DFT results

Fe3GaAl2 (space group P4/mmm), manganese at the iron position (14-fold site), 1 out of 12; PBEsol; mean density of states in a window of roughly ±0.4 eV centred on EF: 1.058 states/eV per atom; total spin magnetic moment of the cell: 9.435 μ_B; largest on-site spin moment: 2.374 μ_B
TiRh5Ga4(110) (space group P4/mmm), 8.3 Å thick layer; HSE06 (remark: doubtful: it includes the strain energy of another functional's geometry); surface formation energy: 1.64 J/m^2
Ta2WAl (space group P4/mmm); rev-vdW-DF2; mean density of states in a window of roughly ±0.4 eV centred on EF: 0.600 states/eV per atom
TaRh2 (space group I41/amd), (001) surface, 12.0 Å film; r2SCAN; work function: 4.80 eV
AtBr3 (space group Cmc21); SCAN+rVV10; volume: 34.9 Å³/atom
Hf3P (space group I-4); PBEsol; mean density of states in a window of roughly ±0.4 eV centred on EF: 0.699 states/eV per atom
Ag2CuIn4(110) (space group C2/m), 4.1 Å thick layer; BEEF-vdW; work function: 4.19 eV
Heusler Co2MnGa (space group Fm-3m), (110) surface, 6.0 Å film; vdW-DF-cx; net magnetic moment μ: 1.11 μB/atom
Ba3Au8Sn3 (space group P-1), aluminum at the tin position (5-fold site), 1 out of 6; LDA (remark: doubtful: it includes the strain energy of another functional's geometry); substitution energy: -0.26 eV
In4HgTe3 (space group P2/c); r²SCAN+D3(BJ)-ATM (remark: doubtful: it includes the strain energy of another functional's geometry); E_form: -0.29 eV/atom
VSn4S3Se7 (space group P3m1), indium at the tin position (site 2 of 4), 1 out of 12; r²SCAN+D3(BJ) (remark: doubtful: it includes the strain energy of another functional's geometry); substitution energy: 0.30 eV
Hf4C2SiGe (space group P-6m2); HLE17; mean density of states in a window of roughly ±0.4 eV centred on EF: 0.384 states/eV per atom
Mg2PdO4 (space group Cmmm), iridium at the palladium position, 1 out of 4; r²SCANh (remark: doubtful: the run may have ended in a false, metastable or unconverged electronic or spin state); computed widest band gap in the vicinity of the Fermi level: 0.908 eV; computed E_LUMO − E_HOMO: 0.000 eV; largest on-site spin moment: 0.672 μ_B
ordered GdNi4Si0.5Ge0.5 (space group Immm); PBEsol; average bond length from Ge to its 8 closest atoms: 2.410 Å
SrScP (space group P4/nmm), S substituting for P, 1 in 8; TM (remark: doubtful: it includes the strain energy of another functional's geometry); substitution energy: -0.72 eV
C14 TiZn2(10-10) (space group P63/mmc), 13.0 Å thick layer; PET-OMat-S (machine-learned potential); surface formation energy: 1.45 J/m^2
Ir2PtCuAl8 (space group P422), zinc at the copper position, 1 out of 4; PBEsol; mean density of states in a window of roughly ±0.4 eV centred on EF: 0.440 states/eV per atom
YScMn2CSi2(010) (space group Cm), 9.2 Å thick layer; r2SCAN; work function: 3.90 eV
Ru5Pt3 (space group Cmm2), neutral vacancy on the platinum sublattice (site 2 of 2), 32 atoms per supercell; SOGGA; mean density of states in a window of roughly ±0.4 eV centred on EF: 1.170 states/eV per atom
ordered YTe0.125Se0.125S0.75 (space group Immm); PET-MAD-S 1.6 (machine-learned potential); polycrystalline shear modulus in the Voigt-Reuss-Hill approximation: 41.22 GPa; E_Hill: 106.0 GPa; max. Γ phonon freq. (computed cell): 339.4 cm^-1; formation energy referenced to the Cmmm phases of Y4SeS3 and Y4TeS3: 4.793 meV/atom; Hill-averaged Poisson ratio: 0.286; longitudinal wave velocity of the polycrystalline aggregate: 5.183 km/s
AuInCr4S8 (space group F-43m), neutral Cr interstitial, 28-atom cell, from the pure elements; HSE06 (remark: doubtful: it includes the strain energy of another functional's geometry); formation enthalpy: 1.99 eV
RbLiHgF6(11-20) (space group P312), 5.4 Å thick layer; HSE06 (remark: doubtful: it includes the strain energy of another functional's geometry); surface formation energy: 0.01 J/m^2
VW (space group Fd-3m); r²SCAN+SOC; mean density of states in a window of roughly ±0.4 eV centred on EF: 0.963 states/eV per atom
CuAlS2 (space group P-4m2), cobalt at the copper position, 1 out of 16; r2SCAN; substitution energy: 0.83 eV